| formula | symmetry | functional | bulk resistivity at room temperature [μΩ-cm] |
|---|---|---|---|
| TiMoC | Cm | GGA-PBEsol | 66.5 |